Relaxed structures from a DFT study of these cases:
- an O vacancy with added 2 H near the interface of Al2O3 on GaN(0001)
- an O vacancy near the interface of Al2O3 on GaN(0001)

They can include metastable forms and reference structures, such as a clean host or a free molecule. Learned potentials proposed many of the starting structures, and made any amorphous part.

A periodic cell (Al52Ga75H6N75O78, charge +4), relaxed in r2SCAN:
286
Lattice="11.4785 0 0 -0.4415 11.47 0 -0.3313 -0.3754 23.6772" pbc="T T T"
N 8.777 2.444 0.142
N 2.559 3.975 0.056
N 7.892 5.482 0.069
N 0.824 10.085 0.069
N 6.561 0.162 0.237
N 0.359 1.677 0.209
N 10.986 4.767 0.167
N 4.768 6.267 0.181
N 6.966 8.541 0.157
N 3.926 9.346 0.178
N 1.703 7.048 0.267
N 10.064 7.837 0.315
N 9.19 10.887 0.295
Ga 5.184 1.466 0.689
Ga 2.174 2.183 0.723
Ga 7.385 3.721 0.704
Ga 10.505 2.994 0.813
Ga 4.329 4.458 0.757
Ga 1.263 5.225 0.817
Ga 9.608 6 0.835
Ga 6.576 6.738 0.798
Ga 3.491 7.563 0.84
Ga 5.681 9.823 0.838
Ga 2.572 10.612 0.774
Ga 10.992 11.334 0.834
Ga 8.32 0.717 0.87
Ga 0.364 8.345 0.86
Ga 8.698 9.084 0.9
N 5.193 1.437 2.667
N 2.123 2.194 2.683
N 10.513 2.964 2.749
N 7.401 3.72 2.684
N 4.317 4.481 2.711
N 6.537 6.779 2.745
N 2.554 10.614 2.722
N 8.295 0.683 2.79
N 1.245 5.252 2.754
N 9.622 6.01 2.773
N 3.445 7.556 2.768
N 0.362 8.322 2.786
N 8.725 9.085 2.817
N 5.652 9.847 2.768
N 10.965 11.367 2.763
Ga 3.441 0.929 3.35
Ga 5.645 3.209 3.34
Ga 6.512 0.176 3.369
Ga 0.365 1.69 3.373
Ga 8.732 2.477 3.377
Ga 2.56 3.967 3.37
Ga 10.954 4.744 3.396
Ga 7.846 5.492 3.369
Ga 4.767 6.264 3.365
Ga 1.68 7.034 3.402
Ga 10.062 7.801 3.401
Ga 6.959 8.562 3.412
Ga 3.877 9.346 3.384
Ga 0.805 10.102 3.413
Ga 9.185 10.876 3.407
N 6.508 0.173 5.32
N 3.42 0.928 5.311
N 0.345 1.686 5.328
N 8.73 2.468 5.331
N 5.636 3.22 5.303
N 2.537 3.976 5.332
N 7.836 5.51 5.321
N 4.747 6.282 5.322
N 3.857 9.345 5.334
N 10.936 4.743 5.352
N 1.656 7.035 5.351
N 10.052 7.804 5.354
N 6.954 8.579 5.357
N 0.781 10.096 5.356
N 9.177 10.872 5.356
Ga 8.279 0.678 5.939
Ga 5.181 1.442 5.938
Ga 7.398 3.733 5.948
Ga 4.309 4.493 5.927
Ga 6.517 6.787 5.945
Ga 5.621 9.861 5.95
Ga 11.386 -0.092 5.977
Ga 2.1 2.193 5.967
Ga 10.5 2.953 5.964
Ga 1.218 5.255 5.978
Ga 9.597 6.017 5.954
Ga 3.42 7.558 5.951
Ga 0.336 8.313 5.981
Ga 8.728 9.084 5.97
Ga 2.539 10.621 5.968
N -0.092 -0.101 7.942
N 8.272 0.672 7.895
N 5.164 1.447 7.898
N 2.084 2.193 7.943
N 10.497 2.938 7.934
N 7.394 3.74 7.913
N 4.296 4.508 7.888
N 9.575 6.015 7.914
N 6.507 6.806 7.904
N 3.396 7.567 7.918
N 0.324 8.308 7.949
N 8.722 9.085 7.938
N 5.597 9.874 7.909
N 2.513 10.623 7.929
N 1.194 5.259 7.962
Ga 6.504 0.19 8.509
Ga 3.414 0.922 8.549
Ga 8.714 2.446 8.516
Ga 5.62 3.229 8.483
Ga 2.544 3.98 8.512
Ga 10.877 4.737 8.528
Ga 7.811 5.531 8.544
Ga 4.738 6.3 8.479
Ga 10.036 7.782 8.545
Ga 6.926 8.605 8.495
Ga 3.832 9.356 8.529
Ga 9.168 10.888 8.524
Ga 0.331 1.664 8.59
Ga 1.646 7.049 8.565
Ga 0.768 10.082 8.583
N 5.611 3.251 10.446
N 4.726 6.326 10.433
N 6.487 0.235 10.469
N 3.411 0.92 10.538
N 8.704 2.447 10.472
N 2.559 3.984 10.495
N 10.83 4.724 10.505
N 7.76 5.553 10.541
N 10.014 7.756 10.517
N 6.891 8.657 10.462
N 3.798 9.368 10.499
N 9.177 10.898 10.479
N 0.33 1.631 10.625
N 1.643 7.025 10.603
N 0.767 10.031 10.573
Ga 8.695 9.122 10.947
Ga 7.381 3.726 11.035
Ga 4.335 4.55 11.002
Ga 1.16 5.201 10.973
Ga 5.561 9.956 11.04
Ga 5.175 1.5 11.062
Ga 2.118 2.204 11.121
Ga 10.441 2.918 11.081
Ga 6.441 6.876 11.071
Ga 3.431 7.584 11.081
Ga 8.261 0.666 11.161
Ga 9.522 5.997 11.201
Ga 0.273 8.257 11.204
Ga 2.494 10.621 11.187
Ga -0.564 11.271 11.219
H 8.277 0.594 12.7
O 0.854 4.992 12.811
O 8.802 9.003 12.802
O 7.331 3.38 12.881
O 4.779 4.725 12.878
O 3.885 7.512 12.941
O 5.107 10.181 12.882
O 4.994 1.729 13.003
O 1.99 2.476 12.986
O 6.444 7.424 12.957
O 10.409 2.92 13.076
O 9.059 6.074 13.109
O 0.046 7.913 13.149
O -0.397 10.622 13.065
O 2.46 10.967 13.114
Al 8.121 7.531 13.456
Al 0.57 3.429 13.623
Al 4.531 0.098 13.734
Al 5.645 3.323 13.701
Al 5.142 8.59 13.679
Al 0.736 6.42 13.836
Al 8.77 2.954 13.878
Al 4.021 5.993 13.865
Al 10.248 9.196 13.867
Al 0.984 10.972 14.204
O 2.355 6.116 14.549
Al 2.856 2.506 14.554
O 8.645 1.347 14.769
O 4.134 3.664 15.017
O -0.328 5.676 15.011
Al 9.305 5.834 15.003
O 9.15 7.841 14.958
O 5.773 0.092 15.067
O 0.512 0.769 15.073
H 3.069 9.36 15.111
O 3.471 0.958 15.169
O 6.599 2.989 15.213
O 1.338 3.195 15.239
O 8.964 4.088 15.177
O 6.385 8.743 15.151
O 4.03 9.203 15.152
O 9.401 10.302 15.197
Al 10.222 0.561 15.285
O 1.012 9.583 15.311
Al 7.03 1.268 15.495
O 4.633 6.508 15.507
O 7.401 5.921 15.601
Al 8.067 9.32 15.877
Al 5.353 10.059 16.131
Al 2.854 6.369 16.209
Al 6.293 7.162 16.221
Al 7.452 4.234 16.296
O 10.392 1.712 16.622
Al 0.674 2.137 16.584
Al 4.522 0.951 16.677
Al 0.054 5.436 16.724
O 7.059 10.614 16.702
Al 4.387 3.984 16.773
O 1.254 7.057 16.782
Al 0.771 8.877 16.868
O 9.825 5.969 17.025
O 6.316 1.417 17.133
O 7.765 8.058 17.14
H 4.35 8.155 17.266
O 5.963 4.535 17.422
O 3.178 5.163 17.423
O 4.273 10.785 17.409
O 3.927 2.427 17.463
O 0.302 3.843 17.466
Al 9.357 7.561 17.549
O 5.259 7.994 17.545
O 10.552 8.843 17.475
O 8.549 3.861 17.754
O 1.493 1.301 17.881
Al 9.54 2.452 17.934
Al 7.2 0.265 18.072
O 1.551 9.665 18.299
O 8.616 1.085 18.579
Al 9.085 5.246 18.849
Al 1.64 -0.055 18.991
Al 3.514 2.333 19.235
O 9.576 7.102 19.238
Al 10.352 9.437 19.197
O -0.542 11.09 19.236
O 10.61 2.255 19.343
Al 0.389 3.512 19.349
Al 5.942 4.63 19.277
Al 4.161 10.609 19.349
O 5.968 10.829 19.349
O 3.419 0.511 19.4
O 2.225 3.61 19.406
Al 2.912 5.297 19.398
O 4.643 5.949 19.424
Al 5.04 7.649 19.412
O 3.699 8.8 19.423
O 8.738 10.13 19.375
O 10.76 4.96 19.464
O 1.636 6.585 19.464
Al 9.954 0.565 19.661
Al 1.913 8.403 19.659
O 4.991 3.215 19.772
O 7.565 5.151 19.78
Al -0.201 6.637 19.94
Al 7.179 9.713 19.937
O 6.588 8.111 19.965
O 0.107 8.46 20.022
O 1.195 11.127 21.079
O 0.549 3.599 21.291
O 3.065 5.105 21.309
O 3.975 10.601 21.303
O 9.415 0.656 21.381
O 6.825 2.044 21.37
O 3.4 2.197 21.397
O 2.022 8.595 21.476
Al 5.362 2.918 21.638
O 9.017 3.851 21.6
O 5.842 4.778 21.573
O 10.819 6.295 21.636
O 4.831 7.619 21.608
Al 3.152 0.394 21.739
Al 7.641 5.122 21.744
O 10.094 9.276 21.722
O 7.316 9.763 21.685
Al 2.25 3.597 21.846
O 8.055 6.91 21.763
Al 0.523 9.609 21.836
Al 6.691 8.071 21.934
Al 8.421 2.132 21.952
Al 10.655 4.487 21.987
Al 4.486 5.861 22.021
Al 3.649 8.987 22.016
Al 9.657 7.529 22.177
Al 8.839 10.505 22.163
H 6.275 -0.237 22.894
H -0.002 1.287 22.865
H 1.366 6.702 22.925
N 5.28 2.848 23.64
N 3.11 0.499 23.661

A periodic cell (Al52Ga75H6N75O78, charge +4), relaxed in r2SCAN:
286
Lattice="11.4785 0 0 -0.4415 11.47 0 -0.3313 -0.3754 23.6772" pbc="T T T"
N 8.752 2.457 0.131
N 2.541 4.005 0.065
N 7.87 5.502 0.057
N 0.81 10.098 0.065
N 6.542 0.175 0.245
N 0.344 1.692 0.206
N 10.964 4.78 0.162
N 4.75 6.28 0.187
N 6.949 8.56 0.17
N 3.898 9.37 0.231
N 1.684 7.065 0.27
N 10.04 7.851 0.315
N 9.17 10.904 0.301
Ga 5.169 1.488 0.694
Ga 2.159 2.206 0.721
Ga 7.366 3.74 0.702
Ga 10.483 3.006 0.808
Ga 4.316 4.475 0.766
Ga 1.239 5.241 0.823
Ga 9.586 6.012 0.832
Ga 6.559 6.755 0.804
Ga 2.546 10.638 0.797
Ga 10.973 11.349 0.835
Ga 8.302 0.735 0.876
Ga 3.474 7.569 0.859
Ga 0.342 8.357 0.861
Ga 8.678 9.099 0.909
Ga 5.67 9.838 0.864
N 5.18 1.448 2.67
N 2.111 2.207 2.681
N 10.499 2.973 2.745
N 7.39 3.732 2.684
N 4.304 4.493 2.719
N 2.536 10.628 2.738
N 8.282 0.695 2.795
N 1.229 5.264 2.758
N 9.608 6.02 2.772
N 6.525 6.789 2.75
N 3.431 7.564 2.781
N 0.348 8.333 2.787
N 8.713 9.096 2.824
N 5.641 9.858 2.786
N 10.952 11.377 2.763
Ga 5.635 3.22 3.344
Ga 6.501 0.19 3.38
Ga 3.428 0.944 3.358
Ga 0.352 1.701 3.374
Ga 8.721 2.488 3.382
Ga 2.547 3.979 3.374
Ga 10.939 4.753 3.399
Ga 7.835 5.501 3.374
Ga 4.757 6.273 3.376
Ga 1.665 7.044 3.411
Ga 10.05 7.809 3.406
Ga 6.949 8.57 3.423
Ga 3.862 9.357 3.394
Ga 0.789 10.112 3.423
Ga 9.173 10.887 3.413
N 6.503 0.179 5.328
N 3.413 0.935 5.316
N 0.338 1.691 5.329
N 8.725 2.473 5.335
N 5.631 3.224 5.305
N 2.529 3.982 5.335
N 7.831 5.515 5.325
N 4.742 6.287 5.33
N 3.849 9.352 5.342
N 10.929 4.748 5.354
N 1.648 7.041 5.358
N 10.045 7.809 5.358
N 6.949 8.584 5.365
N 0.771 10.101 5.363
N 9.171 10.877 5.36
Ga 8.275 0.683 5.948
Ga 5.175 1.448 5.944
Ga 4.303 4.496 5.932
Ga 11.378 -0.086 5.986
Ga 2.092 2.198 5.972
Ga 10.494 2.958 5.969
Ga 7.393 3.737 5.955
Ga 1.21 5.26 5.983
Ga 9.592 6.021 5.962
Ga 6.513 6.79 5.953
Ga 3.413 7.563 5.957
Ga 0.329 8.318 5.99
Ga 8.724 9.089 5.978
Ga 5.616 9.866 5.956
Ga 2.53 10.627 5.975
N -0.095 -0.101 7.949
N 8.275 0.671 7.903
N 5.162 1.445 7.9
N 2.081 2.192 7.946
N 10.497 2.939 7.939
N 7.394 3.738 7.918
N 4.296 4.504 7.891
N 9.576 6.015 7.921
N 6.509 6.805 7.908
N 3.396 7.567 7.921
N 8.724 9.085 7.944
N 5.599 9.874 7.913
N 2.51 10.624 7.934
N 1.192 5.259 7.966
N 0.322 8.309 7.957
Ga 6.505 0.192 8.514
Ga 8.715 2.446 8.523
Ga 5.621 3.224 8.491
Ga 2.542 3.977 8.515
Ga 10.877 4.737 8.539
Ga 4.739 6.298 8.479
Ga 6.928 8.604 8.501
Ga 3.833 9.357 8.531
Ga 9.168 10.885 8.54
Ga 3.413 0.923 8.556
Ga 0.329 1.662 8.598
Ga 7.812 5.528 8.551
Ga 1.646 7.049 8.57
Ga 10.036 7.782 8.558
Ga 0.766 10.083 8.592
N 4.733 6.317 10.428
N 6.496 0.233 10.47
N 3.414 0.916 10.54
N 8.713 2.445 10.476
N 5.616 3.234 10.452
N 2.562 3.975 10.494
N 10.838 4.72 10.517
N 7.768 5.543 10.544
N 10.018 7.752 10.529
N 6.898 8.65 10.464
N 3.807 9.367 10.496
N 9.181 10.889 10.499
N 0.331 1.623 10.63
N 1.65 7.022 10.604
N 0.769 10.027 10.582
Ga 7.385 3.718 11.043
Ga 4.34 4.539 10.995
Ga 1.17 5.197 10.977
Ga 8.696 9.112 10.972
Ga 5.572 9.953 11.036
Ga 5.177 1.484 11.08
Ga 2.119 2.197 11.124
Ga 10.448 2.913 11.092
Ga 6.45 6.866 11.072
Ga 3.443 7.582 11.073
Ga 8.267 0.665 11.167
Ga 9.527 5.991 11.212
Ga 0.281 8.251 11.212
Ga 2.5 10.614 11.188
Ga -0.557 11.264 11.242
H 8.288 0.615 12.709
O 0.895 4.989 12.818
O 8.806 8.982 12.828
O 7.336 3.358 12.885
O 4.787 4.7 12.863
O 6.463 7.391 12.942
O 3.914 7.515 12.921
O 5.156 10.184 12.88
O 5.013 1.678 13.025
O 1.978 2.453 12.989
O 10.421 2.909 13.089
O 9.078 6.06 13.117
O -0.382 10.619 13.099
O 2.479 10.932 13.1
O 0.071 7.91 13.158
Al 8.125 7.509 13.497
Al 0.579 3.434 13.639
Al 5.643 3.292 13.701
Al 5.179 8.591 13.668
Al 4.55 0.029 13.765
Al 4.045 5.989 13.829
Al 0.781 6.422 13.84
Al 8.772 2.919 13.884
Al 10.256 9.179 13.882
Al 1.03 10.969 14.226
Al 2.857 2.46 14.547
O 2.397 6.146 14.558
O 8.652 1.314 14.799
O 4.149 3.607 14.982
O -0.277 5.644 15.003
Al 9.351 5.801 14.992
O 9.223 7.814 14.974
O 0.541 0.735 15.129
O 6.443 8.714 15.09
O 4.031 9.213 15.092
H 3.058 9.284 15.065
O 5.717 0.053 15.173
O 3.419 0.893 15.157
O 6.613 2.961 15.212
O 8.986 4.06 15.175
O 9.402 10.29 15.225
Al 10.245 0.545 15.31
O 1.356 3.173 15.252
O 1.093 9.578 15.327
O 4.698 6.445 15.45
Al 7.021 1.229 15.5
O 7.444 5.914 15.587
Al 8.045 9.327 15.882
Al 2.959 6.433 16.206
Al 6.304 7.159 16.175
Al 7.467 4.221 16.278
Al 5.285 9.812 16.325
Al 4.573 0.884 16.606
O 10.427 1.71 16.638
Al 0.707 2.126 16.611
Al 4.406 3.97 16.724
Al 0.125 5.427 16.713
O 1.318 7.072 16.785
O 7.014 10.537 16.764
Al 0.811 8.87 16.867
O 9.885 5.942 17.016
O 6.339 1.404 17.15
O 7.807 8.038 17.121
O 5.241 8.122 17.328
O 3.947 2.388 17.378
O 5.972 4.528 17.398
O 3.2 5.159 17.389
O 0.318 3.841 17.483
Al 9.411 7.553 17.462
O 10.601 8.842 17.468
O 4.229 10.776 17.513
O 8.556 3.862 17.747
Al 9.565 2.465 17.932
O 1.541 1.347 17.97
Al 7.238 0.261 18.065
H 3.51 9.067 18.3
O 1.571 9.653 18.337
O 8.649 1.087 18.558
Al 9.074 5.261 18.817
Al 5.154 7.655 19.02
Al 1.631 -0.043 19.063
Al 3.45 2.363 19.101
O 9.584 7.131 19.188
O 3.704 8.822 19.236
Al 10.323 9.415 19.181
O -0.55 11.072 19.227
Al 5.924 4.641 19.256
O 10.622 2.256 19.357
Al 0.381 3.53 19.363
O 2.213 3.646 19.396
Al 2.93 5.318 19.378
O 4.655 6.018 19.351
O 8.727 10.131 19.371
O 6.008 10.909 19.403
O 3.418 0.581 19.5
O 10.727 4.958 19.481
O 1.612 6.59 19.462
Al 4.236 10.789 19.456
Al 9.957 0.569 19.663
O 4.91 3.257 19.727
Al 1.836 8.38 19.691
O 7.549 5.175 19.752
Al -0.245 6.634 19.939
O 6.498 8.156 19.938
Al 7.175 9.721 19.943
O 0.075 8.467 20.063
O 1.624 -0.322 21.075
O 6.773 2.083 21.348
O 0.549 3.635 21.296
O 3.069 5.148 21.286
O 3.969 10.59 21.298
O 9.377 0.665 21.372
O 2.053 8.639 21.449
O 3.41 2.251 21.481
O 5.81 4.807 21.54
Al 5.296 2.945 21.625
O 8.986 3.863 21.593
O 10.774 6.312 21.635
Al 3.141 0.444 21.738
Al 7.612 5.143 21.724
O 8.01 6.941 21.739
O 4.801 7.67 21.69
O 10.068 9.297 21.736
O 7.297 9.76 21.686
Al 0.498 9.626 21.839
Al 8.374 2.148 21.939
Al 2.251 3.641 21.857
Al 6.629 8.087 21.939
Al 10.627 4.498 21.981
Al 4.475 5.912 22.023
Al 3.651 9.002 22.093
Al 9.614 7.549 22.18
Al 8.81 10.521 22.171
H 6.263 -0.229 22.902
H -0.019 1.303 22.863
H 1.352 6.709 22.928
N 5.267 2.87 23.646
N 3.095 0.51 23.661

A periodic cell (Al52Ga75H6N75O78, charge +3, net moment 1 μB), relaxed in r2SCAN:
286
Lattice="11.4785 0 0 -0.4415 11.47 0 -0.3313 -0.3754 23.6772" pbc="T T T"
N 2.558 4.013 0.04
N 7.888 5.513 0.045
N 0.821 10.091 0.032
N 8.769 2.463 0.126
N 10.98 4.789 0.139
N 6.557 0.181 0.242
N 0.356 1.696 0.192
N 4.777 6.292 0.161
N 3.937 9.368 0.173
N 1.707 7.069 0.257
N 10.061 7.846 0.309
N 6.988 8.561 0.274
N 9.179 10.899 0.281
Ga 5.176 1.496 0.673
Ga 2.174 2.212 0.698
Ga 7.383 3.746 0.686
Ga 4.329 4.487 0.741
Ga 2.569 10.632 0.743
Ga 10.501 3.014 0.792
Ga 1.256 5.246 0.801
Ga 9.604 6.011 0.825
Ga 6.573 6.736 0.828
Ga 3.498 7.585 0.829
Ga 0.367 8.362 0.845
Ga 10.993 11.346 0.803
Ga 8.32 0.737 0.864
Ga 8.728 9.106 0.939
Ga 5.671 9.852 0.872
N 5.192 1.452 2.66
N 2.12 2.211 2.668
N 10.511 2.977 2.735
N 7.403 3.736 2.677
N 4.314 4.499 2.704
N 1.239 5.267 2.743
N 2.549 10.626 2.705
N 10.963 11.379 2.743
N 8.296 0.695 2.788
N 9.619 6.021 2.769
N 6.536 6.784 2.767
N 3.446 7.569 2.763
N 0.362 8.335 2.777
N 8.736 9.1 2.845
N 5.649 9.864 2.793
Ga 3.437 0.942 3.336
Ga 5.644 3.224 3.332
Ga 6.512 0.197 3.378
Ga 0.363 1.701 3.361
Ga 8.732 2.49 3.375
Ga 2.557 3.981 3.36
Ga 10.952 4.754 3.392
Ga 7.85 5.499 3.381
Ga 4.762 6.276 3.374
Ga 1.679 7.047 3.397
Ga 10.07 7.807 3.41
Ga 6.961 8.574 3.422
Ga 3.868 9.362 3.386
Ga 0.803 10.116 3.406
Ga 9.19 10.895 3.416
N 6.51 0.181 5.329
N 3.416 0.933 5.301
N 0.34 1.69 5.322
N 8.73 2.473 5.333
N 5.635 3.226 5.298
N 2.533 3.982 5.325
N 10.933 4.75 5.349
N 7.839 5.515 5.332
N 4.748 6.289 5.33
N 1.653 7.043 5.349
N 3.855 9.354 5.338
N 10.053 7.807 5.36
N 6.956 8.585 5.366
N 0.776 10.104 5.355
N 9.178 10.88 5.362
Ga 5.176 1.448 5.938
Ga 4.306 4.497 5.927
Ga 11.382 -0.087 5.992
Ga 8.283 0.683 5.956
Ga 2.096 2.196 5.962
Ga 10.5 2.961 5.97
Ga 7.396 3.737 5.956
Ga 1.214 5.261 5.98
Ga 9.6 6.023 5.971
Ga 6.52 6.793 5.959
Ga 3.417 7.566 5.954
Ga 0.333 8.319 5.992
Ga 8.732 9.09 5.981
Ga 5.622 9.866 5.96
Ga 2.534 10.628 5.973
N 8.278 0.666 7.912
N 5.156 1.443 7.896
N 2.077 2.187 7.935
N 10.497 2.946 7.942
N 7.391 3.737 7.919
N 4.293 4.503 7.884
N 9.576 6.021 7.929
N 6.515 6.809 7.918
N 3.395 7.569 7.914
N 8.729 9.083 7.942
N 5.604 9.87 7.92
N 2.509 10.622 7.934
N -0.102 -0.105 7.958
N 1.188 5.258 7.963
N 0.315 8.307 7.96
Ga 6.502 0.193 8.517
Ga 8.715 2.445 8.527
Ga 5.615 3.221 8.49
Ga 2.538 3.972 8.509
Ga 4.738 6.299 8.476
Ga 6.946 8.61 8.526
Ga 3.834 9.355 8.535
Ga 3.406 0.922 8.563
Ga 0.325 1.661 8.603
Ga 10.871 4.745 8.558
Ga 7.818 5.526 8.562
Ga 1.646 7.051 8.569
Ga 10.028 7.787 8.589
Ga 0.764 10.078 8.602
Ga 9.163 10.869 8.569
N 5.6 3.228 10.447
N 4.73 6.316 10.418
N 6.485 0.237 10.471
N 3.393 0.914 10.549
N 8.707 2.445 10.478
N 2.55 3.966 10.479
N 10.819 4.739 10.543
N 6.923 8.658 10.487
N 3.806 9.364 10.503
N 9.164 10.865 10.531
N 0.315 1.622 10.626
N 7.771 5.533 10.554
N 1.649 7.023 10.585
N 10.005 7.756 10.562
N 0.762 10.017 10.585
Ga 7.367 3.711 11.039
Ga 4.324 4.54 10.985
Ga 1.168 5.201 10.964
Ga 5.576 9.951 11.033
Ga 5.159 1.479 11.093
Ga 2.096 2.2 11.147
Ga 10.442 2.921 11.099
Ga 6.456 6.859 11.061
Ga 3.437 7.574 11.08
Ga 8.707 9.1 11.118
Ga 8.259 0.665 11.167
Ga 0.277 8.237 11.232
Ga 2.49 10.607 11.197
Ga 9.499 6.017 11.285
Ga -0.57 11.258 11.25
H 8.275 0.637 12.708
O 0.964 4.989 12.798
O 7.287 3.344 12.877
O 4.715 4.684 12.85
O 6.448 7.366 12.882
O 3.874 7.489 12.934
O 5.179 10.161 12.879
O 4.977 1.655 13.029
O 1.914 2.455 13.004
O 8.889 8.928 12.985
O 10.388 2.94 13.085
O 0.078 7.838 13.142
O -0.412 10.629 13.069
O 2.456 10.905 13.121
O 9.002 6.126 13.206
Al 5.208 8.54 13.612
Al 5.579 3.289 13.693
Al 0.529 3.499 13.689
Al 8.02 7.575 13.701
Al 4.53 -0.013 13.798
Al 8.731 2.891 13.855
Al 3.942 5.945 13.852
Al 0.753 6.375 13.864
Al 10.415 9.151 14.051
Al 0.969 10.963 14.196
Al 2.807 2.446 14.551
O 2.334 6.155 14.63
O 8.604 1.307 14.785
O -0.308 5.394 14.912
O 4.082 3.617 14.969
Al 9.337 5.711 14.987
O 6.759 8.496 14.972
O 4.2 9.261 15.041
O 0.507 0.732 15.118
O 5.712 0.073 15.18
O 3.396 0.892 15.171
O 6.536 2.983 15.206
O 8.907 4 15.17
O 9.401 7.76 15.23
O 0.628 9.492 15.191
Al 10.205 0.545 15.311
O 1.326 3.159 15.278
O 9.346 10.312 15.271
O 4.698 6.396 15.381
H 3.434 8.732 15.379
Al 6.976 1.274 15.483
O 7.467 5.921 15.633
Al 8.04 9.373 15.956
Al 6.191 7.061 16.068
Al 7.427 4.2 16.297
Al 2.789 6.616 16.301
Al 5.209 9.853 16.441
Al 4.542 0.942 16.622
O 10.379 1.692 16.638
Al 0.669 2.079 16.609
Al 4.328 4.046 16.706
Al 0.084 5.295 16.665
O 0.965 6.931 16.771
Al 0.827 8.846 16.828
O 6.928 10.466 16.824
O 9.849 5.814 16.969
O 6.341 1.43 17.143
Al 9.642 7.536 17.192
O 5.325 8.149 17.226
O 7.942 8.067 17.268
O 3.93 2.445 17.397
O 5.926 4.58 17.372
O 3.135 5.229 17.381
O 0.273 3.752 17.496
O 10.63 8.944 17.45
O 4.189 10.848 17.512
O 8.512 3.829 17.761
O 1.507 1.293 17.932
Al 9.539 2.444 17.953
Al 7.176 0.274 18.095
H 7.512 8.161 18.174
O 1.581 9.678 18.285
O 8.629 1.047 18.555
Al 9.11 5.3 18.745
Al 1.608 -0.076 19.032
O 9.718 7.177 19.035
Al 5.056 7.749 18.95
Al 3.494 2.374 19.151
Al 5.936 4.709 19.235
Al 10.301 9.353 19.176
O -0.57 11.036 19.25
Al 2.936 5.349 19.342
O 4.66 6.066 19.33
O 10.595 2.231 19.38
Al 0.374 3.504 19.361
O 2.223 3.653 19.398
O 1.652 6.627 19.434
O 3.761 8.847 19.44
O 8.706 10.123 19.436
Al 4.145 10.672 19.414
O 5.945 10.922 19.422
O 3.4 0.579 19.505
O 10.746 4.963 19.467
O 6.621 8.162 19.553
Al 1.964 8.43 19.638
Al 9.939 0.521 19.663
O 4.956 3.293 19.72
O 7.588 5.226 19.716
Al -0.178 6.664 19.886
Al 7.116 9.738 19.957
O 0.142 8.507 20.072
O 1.191 11.132 21.067
O 6.797 2.091 21.345
O 0.561 3.631 21.289
O 3.1 5.173 21.272
O 3.988 10.644 21.332
O 9.357 0.645 21.378
O 3.437 2.272 21.443
O 5.848 4.822 21.517
O 2.082 8.606 21.462
Al 5.324 2.96 21.599
O 8.998 3.871 21.584
O 10.788 6.324 21.59
Al 3.154 0.446 21.693
Al 7.64 5.155 21.682
O 8.021 6.967 21.721
O 4.96 7.688 21.686
O 10.056 9.269 21.725
O 7.252 9.714 21.694
Al 2.274 3.663 21.82
Al 0.528 9.582 21.776
Al 8.394 2.149 21.93
Al 10.642 4.514 21.946
Al 4.523 5.935 21.985
Al 3.706 9.008 21.997
Al 6.683 8.078 22.112
Al 8.802 10.49 22.143
Al 9.645 7.546 22.171
H -0.003 1.307 22.848
H 6.255 -0.23 22.899
H 1.379 6.727 22.914
N 3.104 0.526 23.641
N 5.284 2.881 23.632
